Calculated properties

hybrid DFT (HSE06) run on RbK5AsBi (P-6m2) finished: density = 2.718 g/cm³, mean NN distance = 3.469 Å, length of lattice vector a = 6.131 Å, unit-cell parameter c = 10.60 Å, average distance d_avg from K to the 3 nearest atoms = 3.649 Å, average distance d_avg from Rb to the 3 nearest atoms = 3.540 Å
hybrid DFT (HSE06) run on Zn3HgS3Te (Amm2) finished: average electron effective mass = 0.15 m0
HISS run on AgZn2AlSe4 (I-42m) finished: calculated minimum vertical band gap = 2.611 eV, hole conductivity effective mass (directional harmonic mean) = 0.455 m0
DFT (r2SCAN) run on clinopyroxene CoGeO3, (001) slab, 7.4 Å thin film finished: largest local spin magnetic moment μ_spin = 2.628 μ_B
r2SCAN+SOC run on ZrSnS4 (Pmn2_1), freestanding sheet, 1-layer slab finished: electron affinity (EA) = 6.26 eV
DFT (r2SCAN) run on Hf3ZrMo2Ge4 (Amm2) finished: formation energy = -0.69 eV per atom
DFT (LDA) run on NaTaN2 (I-42d), (110) slab, 3.8 Å thin film finished: calculated energy gap = 0.95 eV
r2SCAN+D3(BJ) run on SrAgBi (P4/nmm), (001) surface, 7.5 Å film finished: valence band maximum below the vacuum level = 2.38 eV
SevenNet-l3i5 (machine-learned potential) run on ScIn4GaN6 (P3), neutral In vacancy (site 1 of 2), 36-atom cell, from the pure elements finished: defect formation energy = 5.60 eV
hybrid DFT (HSE06) run on WMo, (100) film, about 8 Å thick finished: electronic DOS in a window of about ±0.2 eV centered on the Fermi energy = 0.789 states/eV per atom
hybrid DFT (HSE06) run on Rb2KAg3Sb2 (R-3m), Na substituting for K, 1 in 4 (remark: doubtful: it includes the strain energy of another functional's geometry) finished: ΔE_sub = 0.69 eV
DFT-PBEsol run on SmPtSn (P-62m) finished: electronic DOS in a window of about ±0.4 eV centered on the Fermi energy = 2.839 states/eV per atom, spin polarization ratio near the Fermi energy = 84.52 %, largest local spin magnetic moment μ_spin = 5.504 μ_B